DFT results

formula	space group	case	theory	minimum O–Te interatomic distance in charge state 0 [Å]	minimum O–Bi interatomic distance in charge state -2 [Å]
rhombohedral Bi2Te3	R-3m	interstitial O	HSE	2.04	2.24